| Compound | Symmetry | Case | Theory | Remark | ΔE_f [eV/atom] | experiment |
|---|---|---|---|---|---|---|
| tetragonal Be8CoIrAl2 | P-4m2 | 1 + 1 superlattice | r²SCAN | - | -0.48 | - |
| tetragonal TaMoN | P4/nmm | - | MS2 | doubtful: it includes the strain energy of another functional's geometry | -0.80 | - |
| cubic NbRuCoAl | F-43m | - | RPA@PBEsol | doubtful: it includes the strain energy of another functional's geometry | -0.45 | - |
| PtPdGe | P4/nmm | - | GGA-PBEsol | - | -0.47 | - |
| Fe2CoAl2Ga2 | Cmm2 | 2 + 2 superlattice | OFR2 | doubtful: it includes the strain energy of another functional's geometry | -0.24 | - |
| TiNbCoNiCu2 | P-3m1 | 2 + 2 superlattice | MACE-MPA-0 (machine-learned potential) | - | -0.09 | - |
| rock-salt YN | Fm-3m | - | MS-B86bl | - | -1.66 | formation enthalpy = -1.551 eV/atom (cubic, 298 K) |
| tetragonal PdNi3Ge2 | P4mm | - | RPA@r2SCAN | - | -0.31 | - |
| TaNbCr3Co | P2/m | 1 + 1 superlattice | SOGGA | doubtful: it includes the strain energy of another functional's geometry | -0.10 | - |
| Ba2Au2In | Immm | - | MS-PBEl | doubtful: it includes the strain energy of another functional's geometry | -0.66 | - |
| tetragonal Cs2LaReN4 | I-4 | - | r²SCAN | - | -0.77 | - |
| rhombohedral VSiO2 | R-3m | - | RPA@r2SCAN | - | -1.78 | - |
| tetragonal BaPtGaGe2 | I4mm | - | MACE-MPA-0 (machine-learned potential) | - | -0.66 | - |
| orthorhombic MoWCr2Ni2 | Pmma | 2 + 2 superlattice | r²SCAN | - | 0.17 | - |
| monoclinic Hf4InGa | C2/m | - | GGA-PBEsol | - | -0.25 | - |
| monoclinic AgAuP2O4 | Pm | 2 + 2 superlattice | rev-vdW-DF2 | - | -1.17 | - |
| orthorhombic In2Au4BiSb | Amm2 | 1 + 1 superlattice | WC | doubtful: it includes the strain energy of another functional's geometry | -0.14 | - |
| hexagonal Ir2GaSn | P-6m2 | - | PET-OMat-S (machine-learned potential) | - | -0.19 | - |
| CrB-type VB | Cmcm | - | WC | doubtful: it includes the strain energy of another functional's geometry | -0.89 | formation enthalpy = -138.49 kJ/mol (298 K) |
| TaNbB4 | P6/mmm | 1 + 1 superlattice | r²SCAN | - | -0.72 | - |
| NbTiWCo | P4mm | - | DFT-LDA | doubtful: it includes the strain energy of another functional's geometry | -0.12 | - |
| trigonal Sc3Cu2 | P-3m1 | - | GGA-PBEsol | - | -0.09 | - |
| tetragonal MoWV8 | P4/n | 2 + 2 superlattice | r²SCAN | - | -0.05 | - |
| tetragonal LaRu2AsSi | I4mm | - | r2SCAN+rVV10 | - | -0.95 | - |